Crystal; Space group; Theory; Result
Pt3 Rh1 Y4; Pmm2; DFT-r2SCAN; mean interband ε2 from 800 to 2500 nm 22
Au1 Ca2 Cu2; C2/m; DFT-r2SCAN; "elastic constant (C11) 85.8 GPa; elastic constant (C12) 45.1 GPa; elastic constant (C13) 41.0 GPa; elastic constant (C22) 85.2 GPa; elastic constant (C23) 42.4 GPa; elastic constant (C33) 74.1 GPa"
Ag1 F5 K1; C2/m; DFT-r2SCAN; "mean Bader basin volume (K) 18.8 Å³; mean Bader basin volume (Ag) 10.8 Å³; mean Bader basin volume (F) 14.7 Å³"
Co4 Hf1 Rh1; F-43m; DFT-r2SCAN; "shear modulus 77.4 GPa; Young's modulus 207 GPa; Poisson ratio 0.33; density 11.2 g/cm³; hydrostatic bulk modulus 208 GPa; universal anisotropy index 0.01"
CoCu2Al3; P4/mmm; DFT-r2SCAN; "shear modulus 84.2 GPa; Young's modulus 213 GPa; Poisson ratio 0.26; density 5.96 g/cm³; hydrostatic bulk modulus 150 GPa; universal anisotropy index 1.3"
Na3 Sc1 Te6 Y2; C2/m; r2SCAN+rVV10 shifted to the HSE06 gap; "refractive index at 589 nm (perpendicular to the ab plane) 2.78; refractive index at 589 nm (along b) 3.17; refractive index at 589 nm (along a) 3.18"
Sr3Pt3In; C2/m; DFT-r2SCAN; "electrons per atom (filled shells, Pt 5d) 9.4; band centre from the Fermi level (filled shells, Pt 5d) -2.81 eV; electrons per atom (filled shells, In 5s) 1.5; band centre from the Fermi level (filled shells, In 5s) -5.64 eV; electrons per atom (filled shells, In 5p) 2.2; band centre from the Fermi level (filled shells, In 5p) -3.08 eV"
NaCuSnCl6; P-31c; r2SCAN+rVV10; "electrons per atom (filled shells, Cu 3d) 9.8; band centre from the valence band top (filled shells, Cu 3d) -0.55 eV; electrons per atom (filled shells, Sn 5s) 0.9; band centre from the valence band top (filled shells, Sn 5s) -8.71 eV; electrons per atom (filled shells, Sn 5p) 1.7; electrons per atom (filled shells, Cl 3p) 5.5"